Compound, Symmetry, Case, Functional, Remark, Result
Cd4Te3Se, "P-43m, cubic", "+3% biaxial strain in (111), no Poisson relaxation", LDA, -, strain energy per atom 17.55 meV atom⁻¹; mean biaxial stress (tension positive) 2.925 GPa
GaAlBi2, "P-4m2, tetragonal", sheared by +4.5% between the [100] and [001] axes, PBE, -, strain energy per atom 5.023 meV atom⁻¹; σ_shear 1.134 GPa
beta-Ga2O3, -, (001)-plane biaxial strain: +2.4%, MACE-MPA-0+D3(BJ) (machine-learned potential), -, strain energy per atom 12.11 meV atom⁻¹; mean biaxial stress (tension positive) 7.356 GPa
CdZn2O3, "P6_3mc, hexagonal", "uniaxial ε_[0001] = +2.4%, ε⊥ = 0", r2SCAN, -, strain energy per atom 5.114 meV atom⁻¹; σ_uniaxial (tensile > 0) 5.160 GPa
NaLiMg2F6, "Amm2, orthorhombic", (100)-plane biaxial strain: +1%, PBEsol+D3, -, strain energy per atom 0.899 meV atom⁻¹; mean biaxial stress (tension positive) 1.395 GPa
zincblende HgSe, "F-43m, cubic", (111)-plane biaxial strain: -2.4%, MACE-MPA-0 (machine-learned potential), -, strain energy per atom 8.265 meV atom⁻¹; mean biaxial stress (tension positive) -1.786 GPa
wurtzite SiGe, P63mc, +2.4% biaxial strain in the (10-10) plane, PBE, -, strain energy per atom 13.46 meV atom⁻¹; mean biaxial stress (tension positive) 3.899 GPa
Zn2SSe, "P3m1, trigonal", (0001)-plane biaxial strain: +1.5%, MACE-MPA-0 (machine-learned potential), -, strain energy per atom 3.887 meV atom⁻¹; mean biaxial stress (tension positive) 1.839 GPa
CsRbI8, "Pc, monoclinic", (001)-plane biaxial strain: -1%, PET-MAD-S 1.6 (machine-learned potential), -, strain energy per atom 0.389 meV atom⁻¹; mean biaxial stress (tension positive) -0.143 GPa
CoZnO2, "P3m1, trigonal", "-3% biaxial strain in (0001), no Poisson relaxation", PET-OMat-S (machine-learned potential), not the ground state, strain energy per atom 21.18 meV atom⁻¹; mean biaxial stress (tension positive) -9.366 GPa
WMoO5, Amm2, +3.6% biaxial strain in the (001) plane, r2SCAN, doubtful, strain energy per atom 52.12 meV atom⁻¹
SnSi7C8, "Pm, monoclinic", (001)-plane biaxial strain: -0.75%, PET-OMAD-S (machine-learned potential), -, strain energy per atom 1.991 meV atom⁻¹; mean biaxial stress (tension positive) -3.921 GPa
A15 Mo3Si, -, sheared by +3% between the [110] and [001] axes, PET-OMAD-S (machine-learned potential), -, strain energy per atom 4.639 meV atom⁻¹; σ_shear 3.458 GPa
zinc-blende InAs, F-43m, "+2.4% biaxial strain in the (111) plane, other dimensions held", PW91, doubtful: it includes the strain energy of another functional's geometry, strain energy per atom -6.167 meV atom⁻¹
SnHfSiO6, "P2, monoclinic", uniaxially strained by -1% along [010], PBEsol, -, strain energy per atom 0.227 meV atom⁻¹; σ_uniaxial (tensile > 0) -0.370 GPa
WSTe, "P-6m2, hexagonal", uniaxially strained by +3.6% along [11-20], LDA (VWN), doubtful: it includes the strain energy of another functional's geometry, strain energy per atom 18.00 meV atom⁻¹